Calculated properties

Calculations on interstitial H near the Si(111)/SiO2 interface (d = 9.0 Å into Si from interface 2, 2-fold Si coordination for q = +1, 1-fold for q = -1) with HSE (remark: one site in one model) yield a shortest interatomic distance from the H atom to a bonded neighbour, Si, charge state -1 of 1.717 Å.